DFT results

Na2TlPO4 in I-42m / MACE-MPA-0 (machine-learned potential) / formation energy -2.1 eV per atom